First-principles data

At the DFT-r2SCAN level, the iridium nickel magnesium boride IrNi2MgB in P4/mmm shows a ρ of 9.513 g/cm3, an average nearest-neighbor distance of 2.109 Å, a unit cell dimension a of 3.866 Å, a c of 4.026 Å and a mean Mg-site bond distance (CN = 12) of 2.772 Å.

At the DFT-r2SCAN level, BeS3SeZn3 in Pmm2 shows a ρ of 4.171 g/cm3, an average nearest-neighbor distance of 2.238 Å, a unit cell dimension a of 3.769 Å, a unit-cell parameter b of 7.504 Å, a c of 5.354 Å and a mean S–neighbor distance (4 nearest neighbors) of 2.298 Å.

According to DFT-r2SCAN, AsLa2Pd2Si in P-6m2 has a ρ of 7.282 g/cm3, an average nearest-neighbor distance of 2.750 Å, a unit cell dimension a of 4.325 Å, a c of 8.356 Å and a mean Si-site bond distance (CN = 3) of 2.497 Å.

At the DFT-r2SCAN level, KLiNaS4V in I-4 shows a ρ of 2.144 g/cm3, an average nearest-neighbor distance of 2.416 Å, a unit cell dimension a of 6.811 Å, a c of 8.289 Å and a mean S-site bond distance (CN = 3) of 2.474 Å.

According to DFT-r2SCAN, GeMgO8Zn5 in Immm has a ρ of 6.015 g/cm3, an average nearest-neighbor distance of 2.018 Å, a unit cell dimension a of 5.992 Å, a unit-cell parameter b of 5.997 Å, a c of 8.479 Å and a mean Mg–neighbor distance (6 nearest neighbors) of 2.112 Å.

At the DFT-PBEsol level, ScInCdSe3 in Cmcm shows a ρ of 5.724 g/cm3, an average nearest-neighbor distance of 2.693 Å, a unit cell dimension a of 3.986 Å, a unit-cell parameter b of 14.02 Å, a c of 10.57 Å and a mean Cd-site bond distance (CN = 4) of 2.604 Å.

At the DFT-r2SCAN level, CdS in P63mc shows a ρ of 4.724 g/cm3, an average nearest-neighbor distance of 2.545 Å, a unit cell dimension a of 4.158 Å, a c of 54.27 Å and a mean Cd-site bond distance (CN = 4) of 2.545 Å. Measurements on CdS (hexagonal, P63mc) find a density of 4.826 g/cm³ (single crystal, 298 K).

According to DFT-r2SCAN, zinc-blende gallium nitride in F-43m ((001) biaxial strain, ε = -1.6%) has a ρ of 6.171 g/cm3, an average nearest-neighbor distance of 1.942 Å, a minimum distance from Ga to its nearest neighbors of 1.942 Å, a longest Ga–X distance (X = first-shell neighbor) of 1.942 Å and an out-of-plane strain normal to (001) of 1.706 %. In experiments on unstrained GaN (zincblende, F-43m), the density is 6.095 g/cm³.

At the rVV10 level, ordered NbS1.25Se0.75 in P3m1 shows a ρ of 5.010 g/cm3, an average nearest-neighbor distance of 2.549 Å, a unit cell dimension a of 3.423 Å, a c of 25.12 Å and a mean Nb-site bond distance (CN = 6) of 2.556 Å.

According to DFT-r2SCAN, the nickel zinc germanide Ni2Zn2Ge in P-3m1 has a ρ of 7.927 g/cm3, an average nearest-neighbor distance of 2.411 Å, a unit cell dimension a of 3.946 Å, a c of 4.984 Å and a mean Ni-site bond distance (CN = 11) of 2.517 Å.

According to DFT-PBEsol, CGeSc2 in P6_3/mmc has a ρ of 4.463 g/cm3, an average nearest-neighbor distance of 2.429 Å, a unit cell dimension a of 3.281 Å, a c of 13.93 Å and a mean C-site bond distance (CN = 6) of 2.257 Å.

According to DFT-r2SCAN, the In-Pt-Pd compound InPtPd2 in P4/mmm has a ρ of 13.53 g/cm3, an average nearest-neighbor distance of 2.820 Å, a unit cell dimension a of 4.035 Å, a c of 3.940 Å and a mean In-site bond distance (CN = 12) of 2.831 Å.

At the DFT-r2SCAN level, L10 IrTa shows a ρ of 19.56 g/cm3, an average nearest-neighbor distance of 2.795 Å, a unit cell dimension a of 2.871 Å, a c of 3.842 Å and a mean Ir-site bond distance (CN = 12) of 2.821 Å.

At the DFT-r2SCAN level, the Hf-Rh-Zn compound HfRh2Zn in P4/mmm shows a ρ of 12.44 g/cm3, an average nearest-neighbor distance of 2.702 Å, a unit cell dimension a of 4.206 Å, a c of 3.394 Å and a mean Rh-site bond distance (CN = 12) of 2.793 Å.

At the DFT-r2SCAN level, Ti3Co6Ni2Pt in C2/m (remark: doubtful) shows a ρ of 9.298 g/cm3, an average nearest-neighbor distance of 2.503 Å, a unit cell dimension a of 9.037 Å, a unit-cell parameter b of 5.091 Å, a c of 6.289 Å and a lattice angle β of the conventional cell of 92.11 °.

According to DFT-r2SCAN, AgF4P in P4/mmm has a ρ of 4.774 g/cm3, an average nearest-neighbor distance of 2.204 Å, a unit cell dimension a of 3.561 Å, a c of 5.893 Å and a mean P-site bond distance (CN = 8) of 2.145 Å.

At the DFT-r2SCAN level, Bi2LaPSbY3 in Pm shows a ρ of 6.725 g/cm3, an average nearest-neighbor distance of 3.030 Å, a unit cell dimension a of 7.631 Å, a unit-cell parameter b of 4.375 Å, a c of 7.660 Å and a lattice angle β of the conventional cell of 109.5 °.

At the r²SCAN+rVV10 level, Br2CaCl4Pb2 in Cm shows a ρ of 4.534 g/cm3, an average nearest-neighbor distance of 2.811 Å, a unit cell dimension a of 17.04 Å, a unit-cell parameter b of 4.250 Å, a c of 7.648 Å and a lattice angle β of the conventional cell of 90.11 °.

According to DFT-r2SCAN, In2TeSeH2 in P-6m2 has a ρ of 6.649 g/cm3, an average nearest-neighbor distance of 2.442 Å, a unit cell dimension a of 3.656 Å, a c of 9.456 Å and a mean In-site bond distance (CN = 3) of 2.134 Å.

At the DFT-r2SCAN level, ordered Sr1.5Ca0.5Ag3In in Pm shows a ρ of 6.274 g/cm3, an average nearest-neighbor distance of 2.969 Å, a unit cell dimension a of 7.835 Å, a unit-cell parameter b of 4.837 Å, a c of 8.247 Å and a lattice angle β of the conventional cell of 92.43 °.

According to DFT-r2SCAN, the Zr-Sc-Ag-Ga compound ZrSc3Ag4Ga4 in C2/m has a ρ of 7.044 g/cm3, an average nearest-neighbor distance of 2.715 Å, a unit cell dimension a of 14.91 Å, a unit-cell parameter b of 4.467 Å, a c of 7.755 Å and a lattice angle β of the conventional cell of 121.3 °.

According to DFT-HSE06, Mg5OSe4 in I-4m2 has a ρ of 3.410 g/cm3, an average nearest-neighbor distance of 2.417 Å, a unit cell dimension a of 4.098 Å, a c of 26.29 Å and a mean first-shell distance at the Mg site of 2.441 Å.

At the DFT-r2SCAN level, Cu5In in P-6m2 shows a ρ of 8.832 g/cm3, an average nearest-neighbor distance of 2.545 Å, a unit cell dimension a of 2.753 Å, a c of 12.39 Å and a mean Cu-site bond distance (CN = 12) of 2.660 Å.

At the DFT-r2SCAN level, ruthenium sesquisilicide in I4/mmm shows a ρ of 7.377 g/cm3, an average nearest-neighbor distance of 2.507 Å, a unit cell dimension a of 3.115 Å, a c of 13.29 Å and a mean Si-site bond distance (CN = 14) of 2.735 Å. Experiment gives Ru2Si3 (orthorhombic Ru2Ge3 type, Pbcn) a density of 6.96 g/cm³ (X-ray density).

According to DFT-r2SCAN, the calcium ytterbium cobalt germanide CaYbCo4Ge4 in Cmmm has a ρ of 7.824 g/cm3, an average nearest-neighbor distance of 2.462 Å, a unit cell dimension a of 5.551 Å, a unit-cell parameter b of 10.19 Å, a c of 5.550 Å and a mean Yb–neighbor distance (16 nearest neighbors) of 3.146 Å.

At the DFT-PBEsol level, the indium tungsten nitride InWN3 in P2_1/m shows a ρ of 7.422 g/cm3, an average nearest-neighbor distance of 1.931 Å, a unit cell dimension a of 5.761 Å, a unit-cell parameter b of 3.426 Å, a c of 7.857 Å and a lattice angle β of the conventional cell of 100.6 °.

At the DFT-r2SCAN level, the yttrium gallium fluoride YGaF6 in Fm-3m ((001) biaxial strain, ε = +2%) shows a ρ of 3.274 g/cm3, an average nearest-neighbor distance of 1.934 Å, a minimum distance from Y to its nearest neighbors of 2.164 Å, a longest Y–X distance (X = first-shell neighbor) of 2.216 Å and an out-of-plane strain normal to (001) of -0.374 %.

According to r²SCAN+D3(BJ), AsPSeTe2 in C2/m has a ρ of 5.744 g/cm3, an average nearest-neighbor distance of 2.712 Å, a unit cell dimension a of 19.60 Å, a unit-cell parameter b of 3.878 Å, a c of 6.737 Å and a lattice angle β of the conventional cell of 96.56 °.

According to DFT-r2SCAN, In8SnPb in C2/m has a ρ of 7.642 g/cm3, an average nearest-neighbor distance of 3.249 Å, a unit-cell parameter b of 3.483 Å, a c of 5.610 Å, a lattice angle β of the conventional cell of 101.2 ° and a mean Sn–neighbor distance (12 nearest neighbors) of 3.417 Å.

At the DFT-HSE06 level, the yttrium scandium tungsten oxide YSc5WO12 in P1 shows a ρ of 5.165 g/cm3, an average nearest-neighbor distance of 2.001 Å, a unit cell dimension a of 6.049 Å, a unit-cell parameter b of 6.149 Å, a c of 6.217 Å and a mean Sc–neighbor distance (6 nearest neighbors) of 2.134 Å.

According to DFT-PBEsol, the Sc-In compound Sc5In in P-62m has a ρ of 4.098 g/cm3, an average nearest-neighbor distance of 3.129 Å, a unit cell dimension a of 5.583 Å, a c of 5.097 Å and a mean Sc-site bond distance (CN = 12) of 3.194 Å.

At the r²SCAN+rVV10 level, Re2SSe3 in P-3m1 shows a ρ of 9.165 g/cm3, an average nearest-neighbor distance of 2.479 Å, a unit cell dimension a of 6.307 Å, a c of 6.746 Å and a mean Re-site bond distance (CN = 6) of 2.502 Å.